DFT results

Calculations on the reaction HCOOH* → HCO* + OH* on Ru(0001) precovered with 1.3 PhEt per nm² (1.59 nm² cell, PhEt: ethylbenzene) with RPBE//rev-vdW-DF2 (remark: an adsorbed state may be short-lived) yield an E$_{a}$,rev (from separately adsorbed products) of 0.76 eV.